tetragonal SnC3 (space group P-4m2); PBE; V/N 10.4 Å3/atom
HfZrO4 (space group Cmmm); SCAN; calculated band gap Eg 4.05 eV